rev-vdW-DF2 gives HCHO adsorbed on Ru(0001) precovered with 1.9 (EtCp) per nm² (1.59 nm² cell) a nearest-neighbour H_ads–Ru_surf distance of 1.87 Å.